Calculated properties

Formula  Space group  Case  Theory  Remark  Result
As2In5N2P  Cm, monoclinic  Cu_{i}^0 center, 30-atom cell, chemical potentials of the pure elements  DFT-PBEsol  -  defect formation energy 0.6 eV
CdPb4S5  I4/m, tetragonal  (100) surface, film thickness 9.2 Å  DFT-HSE06  -  calculated smallest direct gap 2.189 eV
In3SbTe6  P2_1/m, monoclinic  Pb_{Sb} center, 1/4 substitution  r2SCAN+D3(BJ)  -  calculated gap between filled and empty levels 0.000 eV
ordered Hf0.5Zr0.5N  Pmmn, orthorhombic  Na_{Hf} center, 1/8 substitution  DFT-HSE06  doubtful: it includes the strain energy of another functional's geometry  substitution energy 3.3 eV
LaAu7Zn5  C2  In substituting for Au (next to 9 Au, 1 La and 4 Zn), 1 in 14  DFT-r2SCAN  -  substitution energy 0.0 eV
HfZrSn  Pnma  neutral Hf-on-Sn antisite, 24-atom cell, from the pure elements  OFR2  doubtful: it includes the strain energy of another functional's geometry  defect formation energy 1.6 eV
LiSr3Ru2O9  P-3  neutral Sr vacancy (site 1 of 2), 45-atom cell, from the pure elements  DFT-HSE06  doubtful: it includes the strain energy of another functional's geometry  defect formation energy 7.0 eV
Co3Al4  R-3m  (10-11) surface, 6.8 Å film  DFT-r2SCAN  -  surface energy 2.1 J/m2